Q: What does r2SCAN give for RhMoTi3 (Cmcm, No. 63) (remark: the magnetic order is undecided)?
A: The largest local moment is 0.36 μB, the saturation magnetization is 0.00 T, the unsigned degree of spin polarisation at EF is 0.00 % and the magnetic energy difference ΔE = E_other − EFM (lowest-energy other order) is -4 meV per magnetic atom.

Task: estimate the r2SCAN result for the (11-1) Ta4Cu2O11 surface (C2/c, No. 15).
Answer: E_surf 1.1 J m-2

Task: estimate the a fit to the RPA's screening (on r²SCAN's bands) result for ordered Mg0.25Cd0.25Zn0.5Se (I-42m, No. 121).
Answer: screening wave vector 1.18 Å⁻¹

Task: estimate the r²SCAN, for the best-conducting or the mean polarisation result for InCu2Ca (Pmma, No. 51).
Answer: energy of the first plasmon for the polarisation of highest conductivity or averaged over polarisations 11.07 eV

Q: What does r²SCAN+rVV10 give for YCa4Te5 (I4/mmm, No. 139)?
A: The net spin moment is 0.0 μB per atom.

Task: estimate the Boltzmann equation in the hybrid HSE06 result for SnVO4 (I41md) (temperature: 300).
Answer: average phonon linewidth-to-frequency ratio at 300 K from the Boltzmann transport equation with HSE06 15.38 %

Task: estimate the r2SCAN result for Ru2Tl2O7 pyrochlore (remark: the magnetic order is undecided).
Answer: net spin moment 0.0 μB per atom

Q: What does r2SCAN give for the (011) β-copper(II) pyrovanadate surface?
A: The E_surf is 0.6 J m-2.

Task: estimate the r2SCAN result for CoY3O6 (Cmc21, No. 36).
Answer: volumetric mass density 5.28 g/cm^3, decomposition energy ΔEd (compound minus competing phases) 37 meV/atom and E_coh per atom 6.59 eV per atom

Q: What does r2SCAN give for the (100) AlZn2Cu3 surface (Cmmm, No. 65)?
A: The E_surf is 1.4 J m-2.

Task: estimate the Meep, on r²SCAN+U with the gap of HSE06 result for Cr2PdO6 (Pnnm, No. 58).
Answer: wire-grid polarizer extinction ratio at 248 nm 42.0 dB and 248 nm transmittance as a wire-grid polarizer 43 %

Task: estimate the r²SCAN+rVV10 result for SnPd2K2 (Immm, No. 71).
Answer: net spin moment 0.0 μB per atom

Q: What does Boltzmann equation in r²SCAN+D4 give for ZrSeS (P3m1, No. 156)?
A: The proportion of κL due to wave-like phonon tunnelling at 300 K (Boltzmann equation, r2SCAN) is 0.86 %, the average κL at 300 K (BTE, r2SCAN) is 8.61 W m⁻¹ K⁻¹, the mean relative phonon linewidth at 300 K (dispersion-corrected r2SCAN) is 2.5 %, the worst-direction phonon thermal conductivity kph at 300 K (Boltzmann transport, r2SCAN) is 1.92 W m⁻¹ K⁻¹ and the κ_lat anisotropy (most conductive over least conductive direction) at T = 300 K in r2SCAN with a dispersion correction is 6.21.

Task: estimate the r²SCAN with independent particles and HSE06's gap, at long wavelengths result for MoLuO4 (P-1, No. 2).
Answer: static birefringence Δn (IPA) 0.452 and index of refraction n(λ → ∞) at the independent-particle level 2.39

Task: estimate the anisotropic Eliashberg theory in r²SCAN result for ordered Hf0.25Zr0.75 (P63/mmc, No. 194).
Answer: superconducting transition temperature from anisotropic Eliashberg theory with the r2SCAN functional 0.7 K

Q: What does r²SCAN+rVV10 give for the (131) Sc3Ho2Se6 surface (C2/m, No. 12)?
A: The E_surf is 0.7 J m-2.

Task: estimate the r2SCAN result for the (22-1) Zr5O2 surface (C2/c, No. 15).
Answer: E_vac − EF 3.6 eV

Task: estimate the r²SCAN with independent particles and HSE06's gap, where absorption reaches 1 per μm result for BiLiSi2O6 (C2/c, No. 15).
Answer: photon energy at α = 1 × 10⁴ cm⁻¹ 5.15 eV

Q: What does HSE06 with spin-orbit coupling give for CdIn4Sb4S (R3m)?
A: The energy gap Eg from HSE06 with spin-orbit interaction is 0.04 eV and the signed inversion gap at the HSE06 level (positive if normal, negative if inverted) is 0.04 eV.

Task: estimate the PBEsol result for Sn6Ba2Li (P-3m1, No. 164).
Answer: mean atomic volume 29 Å³/atom

Q: What does r2SCAN give for the (11-1) surface of Sc6Te2S (P21/c)?
A: The E_surf is 1.0 J m-2.

Q: What does r²SCANh give for GaLaTe2 (P21/m, No. 11)?
A: The mean atomic volume is 30 Å³/atom.

Task: estimate the r2SCAN result for ZnRu (P-6m2, No. 187).
Answer: shear modulus 82 GPa and E-modulus 215 GPa

Task: estimate the r²SCAN+rVV10 result for the (130) ZnHg2Te3 surface (Imm2, No. 44).
Answer: E_surf 0.3 J m-2